DFT results

According to B2GP-PLYP-D3(BJ)//ωB97X-D3(BJ), the gas-phase dissociative ionization e⁻ + GeMe3(dmp) → GeMe2(dmp) + CH3⁺ + 2 e⁻ (dmp: 3-dimethylaminopropyl) (remark: not checked against measurements) has a thermochemical threshold energy at 0 K of 13.11 eV.